Calculated properties

When a freestanding sheet of Ta<sub>7</sub>Se<sub>12</sub> (tantalum selenide) (C2/m) (1 layer) is calculated with r2SCAN+D3(BJ), the average nearest-neighbor distance ⟨d<sub>NN</sub>⟩ is 2.574 angstrom, the thickness d from the bottommost to the topmost atom is 9.810 angstrom and the cell length a is 5.959 angstrom.
We ran PET-OMat-S (machine-learned potential) on TaNi2P2 (P-3m1) and found that its lowest q = 0 optical phonon frequency ν<sub>opt</sub> (minus sign if imaginary) is 132.8 cm-1.
We ran rVV10 on Ag incorporated on the As sublattice (Ag<sub>As</sub>) (6-fold site) in alpha-arsenic tritelluride (1 in 12) (remark: doubtful: it relaxed to a cell whose proportions differ from the given one's by over 8%) and found that its energy of substitution is 0.55 eV.
We ran PET-MAD-S 1.6 (machine-learned potential) on the (001) intermetallic V<sub>3</sub>Ru surface (Cmcm) (8.4 Å film) and found that its specific surface energy is 2.94 J/m^2.
When intermetallic La<sub>3</sub>Ag<sub>3</sub>In (P-1) is calculated with PBEsol (remark: doubtful: it relaxed to a cell whose proportions differ from the given one's by over 8%), the volume is 26.7 Å³/atom.
When Cu incorporated on the Au sublattice (Cu<sub>Au</sub>) in intermetallic Pd<sub>3</sub>AuZn<sub>4</sub> (P4/mmm) (1 in 4) is calculated with r²SCAN, the cell length a is 2.919 angstrom, the lattice constant c is 13.31 angstrom, the average nearest-neighbor distance at the 12-coordinate dopant site is 2.743 angstrom and the lattice volume change on a per-atom basis is -1.294 %.
When the (11-20) intermetallic PtAuAg<sub>2</sub> surface (P-6m2) (7.0 Å film) is calculated with MS-PBEl, the average DOS within approximately ±0.2 eV of the Fermi level is 0.390 states/eV per atom.
When the (100) surface plane of HfFeNiSi<sub>2</sub> (hafnium iron nickel silicide) (I-4m2) (7.4 Å film) is calculated with HSE06, the calculated energy gap is 0.00 eV.
We ran OFR2 on intermetallic Ru<sub>2</sub>Sn<sub>3</sub>Pb (Fmm2) and found that its volume is 19.8 Å³/atom.
We ran HISS on a freestanding sheet of ordered MoS<sub>0.5</sub>SeTe<sub>0.5</sub> (Cm) (1 layer) and found that its calculated energy gap is 1.96 eV.
When Hf2TiMoSi2 (P21/m) is calculated with PBEsol, the calculated energy gap is 0.00 eV.
When intermetallic UAu<sub>2</sub>Al<sub>2</sub> (Cmme) is calculated with HSE06 (remark: not the ground state; doubtful: it includes the strain energy of another functional's geometry), the formation enthalpy is -0.63 eV per atom.
When ordered ZrSe<sub>0.25</sub>S<sub>0.75</sub> (C2) is calculated with HSE03 (remark: doubtful: it includes the strain energy of another functional's geometry), the mixing enthalpy with respect to I41md ZrS and I41md ZrSe is 17.08 meV/atom.
When the (010) surface plane of CsCl<sub>2</sub> (cesium chloride) (C2/m) (11.8 Å film) is calculated with HSE06, the calculated energy gap is 2.59 eV.
We ran SevenNet-0+D3(BJ) (machine-learned potential) on a neutral O-site vacancy (V<sub>O</sub>) (5-fold site) in Sr<sub>4</sub>PbO<sub>5</sub> (strontium lead oxide) (I4) (40-atom cell, from the pure elements) and found that its defect formation energy is 4.76 eV.
We ran HSE06+D3 on a freestanding sheet of SbSeCl (R-3m) (3 layers) (remark: doubtful) and found that its E<sub>vac</sub> − E<sub>VBM</sub> is 6.75 eV.
We ran r²SCAN on intermetallic Mg<sub>3</sub>LaY<sub>2</sub>Ir<sub>3</sub> (Amm2) and found that its formation enthalpy is -0.69 eV per atom.
We ran HSE06 on Cu substituting for Sn in Tl2CdSnCl6 (R3) (1 in 4) (remark: doubtful: a missing or small moment may come from starting with too little spin, or none) and found that its calculated widest band gap in the vicinity of the Fermi level is 2.778 eV and its calculated E<sub>gap</sub> (HOMO-LUMO) is 0.000 eV.
We ran r²SCAN on the (10-10) surface plane of Zr<sub>2</sub>GaC (zirconium gallium carbide) (P6<sub>3</sub>/mmc) (14.3 Å film) (remark: doubtful: it includes the strain energy of another functional's geometry) and found that its specific surface energy is 2.33 J/m^2.
We ran r²SCAN on the (0001) intermetallic Ru<sub>5</sub>Ni<sub>2</sub> surface (R-3m) (14.8 Å film) and found that its WF is 5.34 eV.
We ran MS-PBEl on the (001) surface plane of CaPtGe (calcium platinum germanide) (P2<sub>1</sub>3) (12.9 Å film) (remark: doubtful: it includes the strain energy of another functional's geometry) and found that its specific surface energy is 1.11 J/m^2.
We ran PBEsol on Cd incorporated on the Ga sublattice (Cd<sub>Ga</sub>) (site 2 of 2) in hexagonal gallium sesquisulfide (1 in 12) (remark: doubtful) and found that its calculated widest band gap in the vicinity of the Fermi level is 1.348 eV. In experiments on undoped Ga2S3 (α, monoclinic, Cc), the optical gap is 3.44 eV.
We ran LDA on Sn incorporated on the In sublattice (Sn<sub>In</sub>) in Ti<sub>2</sub>InN (titanium indium nitride) (P6<sub>3</sub>/mmc) (1 in 8) and found that its average DOS within approximately ±0.4 eV of the Fermi level is 0.540 states/eV per atom.
We ran HSE06 on a neutral Ga-site vacancy (V<sub>Ga</sub>) (site 3 of 5) in Ga<sub>5</sub>AlAs<sub>2</sub>Sb<sub>4</sub> (Pmm2) (24-atom cell, from the pure elements) (remark: doubtful: it includes the strain energy of another functional's geometry) and found that its defect formation energy is 2.99 eV.
When indium bismuthide (InBi) (P4/nmm) is calculated with PBEsol, the average DOS within approximately ±0.4 eV of the Fermi level is 0.356 states/eV per atom.
We ran r2SCAN+D3(BJ)-ATM on P substituting for B in Ba2Pd6BAs (R-3m) (1 in 4) and found that its average DOS within approximately ±0.4 eV of the Fermi level is 0.486 states/eV per atom.
We ran r²SCAN on ordered InTe<sub>0.5</sub>Se<sub>0.5</sub> (R-3m) and found that its cell length a is 4.292 angstrom and its lattice constant c is 20.83 angstrom.
When a neutral N-site vacancy (V<sub>N</sub>) (next to 3 Ge and 1 Zr) in Zr<sub>3</sub>Ge<sub>3</sub>N<sub>8</sub> (Imm2) (28-atom cell, from the pure elements) is calculated with LDA (remark: doubtful: it includes the strain energy of another functional's geometry), the defect formation energy is 1.88 eV.
We ran DD-PBE0 on BaS2O (Aea2) and found that its calculated energy gap is 2.98 eV.
When the (010) surface plane of LiCaGaN<sub>2</sub> (lithium calcium gallium nitride) (P2<sub>1</sub>/c) (10.3 Å film) is calculated with PBEsol+D3, the E<sub>vac</sub> − E<sub>VBM</sub> is 3.77 eV.
When a neutral Zr-on-Cu antisite defect (Zr<sub>Cu</sub>) in ZrRhCuSi<sub>2</sub> (zirconium rhodium copper silicide) (I-4m2) (25-atom cell, from the pure elements) is calculated with rMS-RPBEl (remark: doubtful: it includes the strain energy of another functional's geometry), the defect formation energy is 0.55 eV.
When UPO<sub>4</sub>Cl (Cmcm) is calculated with SevenNet-l3i5 (machine-learned potential), the lowest q = 0 optical phonon frequency ν<sub>opt</sub> (minus sign if imaginary) is 44.61 cm-1.